First-principles data

Crystal  Symmetry  Case  Functional  Remark  Result
B1 PbSe  -  point defect Cl_i  HSE06  -  distance from the Cl atom to its nearest neighbour, Pb (charge -1) 2.82 Å
monoclinic HfO2  P2_1/c, #14  (Ta_Hf + Sc_Hf) complex, charge-state-specific ground-state geometry  HSEsol  the supercell may bias an open shell's anisotropy; not checked against measurements  lowest principal value of the elastic dipole (positive if it expands the crystal) (charge -1, Fermi level at the valence band top) -5.4 eV; middle principal value of the elastic dipole (positive if it expands the crystal) (charge -1, Fermi level at the valence band top) -2.4 eV; highest principal value of the elastic dipole (positive if it expands the crystal) (charge -1, Fermi level at the valence band top) 3.1 eV
amorphous SiO2 with 1.4 free OH per nm²  -  etch step (*O)3Si(OH) + HF(g) → (*O)3SiF + H2O(g) (HF replacing OH), at the Si that starts bonded to O at 1.62, O at 1.64, O at 1.64 and O at 1.66 Å, whose 1.62 Å bond breaks, 1.45 nm² cell  r2SCAN+rVV10  this method missed its lab check on barriers; one patch of a glass that a learned potential made; one site of one small amorphous model; other bonds change too; the surface is metastable, as it has a lower form  activation barrier (from the adsorbed state) 1.20 eV
amorphous In-Zn-O with In:Zn = 5:1  -  In atom (bonded to 6 O at 2.10 to 2.37 Å), melt-quench model no. 6, without defects  LAK on r2SCAN geometries  such values missed their lab check, which had only other elements; a learned potential made the glass  quadrupole coupling C_Q of ¹¹⁵In 172 MHz
Ru(0001)-(2×2)-O (hcp hollow, 1/4 ML)  -  band of the antisymmetric Pt-C stretch of CH3 bonded to Pt (one mode per cell) at the reacting site after the step Pt(MeCp)Me3 → Pt(MeCp)Me2* + Me*, simulation cell of 1.0 nm²  r2SCAN+rVV10  such values missed their lab check in r2SCAN+rVV10; the product may have lower forms  harmonic wavenumber 525 cm-1; harmonic wavenumber with D in place of H 484 cm-1
TaC  Fm-3m, #225  one S atom captured by the Ta monovacancy  RPBE on rescaled r2SCAN geometries  not checked against measurements; the small cell strains the interstitial, raising its energy  log10 of the vacancies per host atom needed to trap half of the S (100 °C) -58.4; log10 of the vacancies per host atom needed to trap half of the S (400 °C) -32.6; log10 of the vacancies per host atom needed to trap half of the S (800 °C) -20.7
AlN(10-10) passivated with one NH2 group on every outermost Al and one H atom on every outermost N  -  band of the Al-N stretch of NH bonded to Al and Mo (mixed with the Mo-N stretch of NH bonded to Al and Mo; one mode per cell) at the reacting site after the step N-H* + MoO2Cl2 → N-MoO2Cl* + HCl, simulation cell of 0.9 nm²  PBEsol  not checked against measurements; the product may have lower forms; rough, from few k-points  infrared intensity (per cell, summed over both in-plane directions) 170 km/mol
bond-breaking step MoOCl4* → MoCl4* + O* on aluminum-precovered molybdenum (321), 5.4 Al nm⁻²  -  A = 1.11 nm²  optB88-vdW//rev-vdW-DF2  the same calculation in rev-vdW-DF2 missed its lab check on clean surfaces' barriers; the clean surface's value is doubtful  energy of the transition state less that on the clean surface, both relative to the gas 1.67 eV
amorphous In-Ga-O with In:Ga = 1:1  -  O atom (bonded to 1 In and 2 Ga; 3.89 Å from the defect) at interstitial H (charge -1; as H on metal; nearest metals In at 1.8 Å, In at 2.2 Å, In at 2.5 Å, Ga at 3.0 Å and Ga at 3.2 Å)  HSE06 on r2SCAN geometries  such values missed their lab check; a learned potential made the glass; usually not the lowest form at this charge  quadrupole coupling C_Q of ¹⁷O 6.12 MHz
Rh  Fm-3m, #225  (111) cleavage through a layer of substitutional Y on Rh sites, Γ_Y = 4.0 nm⁻² (1 per 4 primitive 2D cells), cell charge q = 0, cleaved between atomic planes spaced by 2.19 Å  r²SCAN  this method missed its lab check; r2SCAN probably overstates the clean faces' magnetism  change in the relaxed work of separation per Y atom (its segregation energy from the crystal to the new surface, negative if it embrittles) -1.37 eV; relative change in the relaxed work of separation (from the pure crystal's) -19.3 %
HfZrO4  Pc  Al on Hf's site next to Y on Hf's site, polar orthorhombic phase, Hf and Zr in alternate (001) planes, charge -1, spin 1/2, about C1 symmetry, nucleus: O with 1 Al at 1.90 Å, 1 Zr at 2.33 Å and 1 Y at 2.56 Å, with the most spin  HSE06  this charge is never the stable one  principal ¹⁷O hyperfine value (smallest in size) 59.6 MHz; principal ¹⁷O hyperfine value (middle in size) 59.8 MHz; principal ¹⁷O hyperfine value (largest in size) -271 MHz; core-polarization part of the isotropic ¹⁷O hyperfine coupling 94.8 MHz
beta-Si3N4  -  substitutional vanadium on the Si site, charge -2, spin 3/2, about Cs symmetry, nucleus: Si with 4 N at 1.65 to 1.77 Å, 3.0 Å from the atom with the most spin, mean of 2 alike  r2SCAN on HSE06 geometries  -  net spin on the atom (in its Voronoi cell) 0.018 electrons
near-interface V_Al, Si3N4 on the polar faces of Al0.25Ga0.75N  -  IF 1, metal-face (0001) Al0.25Ga0.75N against Si3N4, depth 3.2 Å in Al0.25Ga0.75N, NN: 4 N  HSE06  one site in one model; the defect moves or rebonds away from this site; a broken-symmetry spin state; this method missed its lab check  effective correlation energy U (charge 0) 0.52 eV
amorphous multicomponent oxide with In, Ga and Zn cations in a mole ratio of 5:1:3  -  O atom (bonded to 1 In and 3 Zn at 1.97 to 2.27 Å), melt-quench model no. 5, without defects  r2SCAN with semicore states  such values missed their lab check; a learned potential made the glass  quadrupole coupling C_Q of ¹⁷O -1.58 MHz
the first intermediate in the aqueous cleavage of the Si-N bond of SiF2-NH in the ring SiF2NH(SiH2NH)3 (a cluster model of silicon nitride) by HF2⁻  -  3 further explicit waters, etchant at 1 mol/L, associative path; at this point: adduct  ωB97M-V/SMD//B3LYP-D4  -  Si-N Wiberg bond order (bond to the leaving group) 0.75; intrinsic atomic orbital charge on the central Si 1.91 e; intrinsic atomic orbital charge on the leaving N -1.19 e
(OH + H)/Si(100)-(2×1) with one pair on every dimer and all pairs oriented alike along the row  -  loss peak (mostly the O-H stretch of hydrogen-bonded OH bonded to Si) in the infrared difference spectrum (after less before, reacting groups only, field normal to the surface, 20 cm-1 line width) of the step O-H* + O-MoO2Cl* → (O)2MoO2* + HCl (earlier: MoO2Cl2 binds at O-H and loses Cl as HCl), simulation cell of 1.2 nm²  r2SCAN+rVV10  not checked against measurements; the product may have lower forms  infrared intensity lost (per cell, as that of one line of the same height) 75 km/mol